With r²SCAN, we obtain for La1 Pt5 Sn2 (space group Immm) a colour CIELAB (L*) of 80, a colour CIELAB (a*) of -2, a colour CIELAB (b*) of 7 and a colour CIELAB (C*) of 7.
With r2SCAN+U, we obtain for Ba3NiTa2O9 (space group P-3m1) a bulk modulus of 154 GPa.
With r2SCAN+rVV10, we obtain for ZnGa2Te3Se (space group P1) an energy above hull of 12 meV/atom, a cohesive energy of 3.08 eV/atom, a density of 5.55 g/cm³ and a formation energy with spin-orbit coupling of -0.507 eV/atom.
Calculations on Mn1 Pd1 Te4 (space group C2/m) with r2SCAN+rVV10 yield a resistivity times mean free path along worst axis of 34.0 ×10⁻¹⁶ Ω m².
With HSE, we obtain for Mg1 Nb3 O8 (space group Cm) a theoretical band gap of 0.71 eV.
Calculations on C1 Ir1 Y1 (space group P4_2/mmc) with r²SCAN yield a mean Bader basin volume (Y) of 13.9 Å³, a mean Bader basin volume (Ir) of 23.6 Å³ and a mean Bader basin volume (C) of 12.1 Å³.
Calculations on Li1 O8 Ru2 Tl1 (space group R-3) with r²SCAN yield an energy of formation of -0.99 eV/atom.
With r²SCAN, we obtain for CaCu2Al (space group P63/mmc) a bulk modulus of 61 GPa.
With r²SCAN, we obtain for In1 Pd3 Sn2 (space group Cmcm) a plasma frequency of 6.42 eV, a rms Fermi velocity of 8.43 ×10⁵ m/s, a resistivity times mean free path of 11.2 ×10⁻¹⁶ Ω m², a lowest plasma frequency of 5.38 eV, a highest plasma frequency of 6.99 eV and a resistivity times mean free path along best axis of 9.66 ×10⁻¹⁶ Ω m².
Calculations on Pd1 Pt3 W2 (space group Pmm2) with r²SCAN yield an energy of formation of -0.28 eV/atom.
Calculations on Cr1 O6 Rh1 Sn1 (space group P4_2nm) with r2SCAN+U yield a field gradient Vzz (Cr) of -4.37 ×10²¹ V/m², a field gradient's asymmetry (Cr) of 0.45, a quadrupole coupling size (Cr) of 15.9 MHz, a highest NQR line (Cr) of 8.20 MHz, a field gradient Vzz (Rh) of 9.01 ×10²¹ V/m² and a field gradient's asymmetry (Rh) of 0.85.
With r²SCAN, we obtain for Pd1 Sn3 Y1 (space group I4mm) a volume of 25.2 Å³/atom.
Calculations on Ti2AlB6 (space group P6/mmm) with r²SCAN yield a bulk modulus of 234 GPa.
Calculations on Ce1 Cl8 Cs1 Sn2 (space group P-1) with r2SCAN+U yield an energy of formation of -1.82 eV/atom.
With r²SCAN, we obtain for Al5 Rh1 V1 (space group P4/mmm) a wavelength (dip in reflectance) of 430 nm and a reflectance (dip in reflectance) of 44 %.
Calculations on Fe3 Ni3 P2 (space group C2) with r²SCAN yield a nearest neighbours (Ni–P) of 2.19 Å and a nearest neighbours (Fe–P) of 2.27 Å.